DFT results

Calculations on CrFe2I6 (#12) with BEEF-vdW yield a magnetic moment per atom of 1.3 μ_B/atom. Calculations on Ba2LaRuO6 (#2) ((100) in-plane biaxial strain of +1%) with PBEsol+SOC (remark: not the ground state) yield a magnetic moment per atom of 0.3 μ_B/atom.